Computed values

Within r2SCAN shifted to the HSE06 gap, MgHgZnF6 (space group P-31c) is found to have a RI at 589 nm (polarization ⊥ c) of 1.56 and a refractive index along the c axis at 589 nm of 1.55. Within r2SCAN shifted to the HSE06 gap, SrPdIO6 (space group C2) is found to have a refractive index along the c axis at 589 nm of 1.94, a refractive index at 589 nm for light polarized at 26° to b of 2.28 and a n (λ = 589 nm, E at 26° to a) of 2.33.